1. trigonal As1 F1 O1 (P3$_1$): r2SCAN magnetic moment 0.0 μB/atom
2. tetragonal Bi1 Pd1 (I4$_1$/a): r2SCAN density 12.19 g/cm³, cohesive energy 3.38 eV/atom, states at Fermi level 0.429 per eV per atom [observed: Bi1 Pd1 (sobolevskite, P63/mmc): density 11.88 g/cm³ (X-ray density)]